initially bare Si(100), with buckled dimers (p(2×2)), after adding 13.5 F per nm², one impact of a neutral 5 eV Cl atom, incident along the normal, aimed at a point 0.1 Å from the highest Si atom, on a line that passes 1.30 Å from F 0.8 Å above the top and 1.50 Å from F 0.6 Å above the top, slab at 0 K, depths below the host's highest atom, negative above it
functional: r²SCAN molecular dynamics
remark: one trajectory, not a mean
shortest projectile–atom distance in the 116.3 fs snapshot: 2.54 Å
shortest projectile–atom distance in the 158.7 fs snapshot: 2.03 Å
shortest projectile–atom distance in the 201.5 fs snapshot: 2.14 Å
shortest projectile–atom distance in the 242.1 fs snapshot: 2.20 Å